Formula; Case; Functional; Remark; Bader partial charge on the reacting Pt atom in the transition-state structure [e]; Bader partial charge on the reacting Ru atom in the transition-state structure [e]; Bader partial charge on the reacting C atom in the transition-state structure [e]
Pt(111) (clean surface); "reaction Ru(tmm)(CO)3 → Ru(tmm)(CO)2* + CO* (Ru(tmm)(CO)3 = tricarbonyl(trimethylenemethane)ruthenium) at a full inhibitor layer of aniline (bound by aniline → aniline*; 1.8 per nm²), 1.67 nm² of surface per supercell"; r2SCAN+rVV10; the inhibitors move aside, over an unknown barrier; -0.01; 0.75; 0.77